First-principles data

r²SCAN+U gives Ni3Mn2TeO8 (R-3m) a formation energy of -1.5 eV/atom.